First-principles data

* germanium-I, substitutional W (W(Ge)), at the measured lattice, charge -1, spin 1/2, about D2d symmetry, nucleus: Ge with 4 Ge at 2.45 Å, 8.01 Å from the atom with the most spin, mean of 4 alike: DD-PBE0 on HSE06 geometries (remark: the isotropic part lacks core polarization) a_iso(⁷³Ge) -0.97 MHz, b(⁷³Ge) (hyperfine tensor with A∥ = a + 2b) -0.10 MHz